Simulation summary

Within DFT (PBEsol), orthorhombic HfNbTi₂Si₄ (Pmmm) (-2% biaxial strain parallel to (001)) is found to have a N(E) within ~0.2 eV of E_F of 0.497 states/eV per atom, a ΔE vs. the undeformed cell of 6.588 meV per atom and a half-trace of the in-plane stress tensor (compression negative) of -3.588 GPa.

Within DFT (PBEsol), orthorhombic ordered Hf₀.₂₅Ti₀.₇₅O₂ (C222) (+3% biaxial strain parallel to (010)) is found to have a unit-cell parameter a of 5.575 angstrom, a lattice parameter b of 9.470 angstrom, a length of lattice vector c of 5.582 angstrom, a theoretical density of 5.073 g/cm3, a mean distance to the closest neighbouring atom of 1.980 angstrom and a shortest Ti–X distance (X in the first shell) of 1.956 angstrom.